{"compound": "AgH", "space_group": "No. 186", "method": "LDA", "single-crystal elastic constant C33 [GPa]": 164.8, "single-crystal elastic constant C44 [GPa]": 26.90, "Poisson's ratio (Voigt–Reuss–Hill average)": 0.386, "speed of sound (longitudinal, polycrystalline) [km/s]": 4.185, "vt (polycrystal) [km/s]": 1.803, "Debye temperature from elastic constants [K]": 277.4}
{"compound": "Nd2Co3Ga9", "space_group": "No. 63", "method": "PBE", "ΔEf [eV per atom]": -0.46}
{"compound": "InGa2Al2Sb5", "space_group": "No. 8", "method": "r²SCAN", "mean bond length between the Sb site and its 4 nearest neighbours [Å]": 2.702}
{"compound": "SiC", "space_group": "No. 194", "method": "HSE06@PBE", "theoretical Eg^dir [eV]": 1.590, "expt.": "SiC (cubic, F-43m): smallest direct gap = 6.0 eV (300 K)"}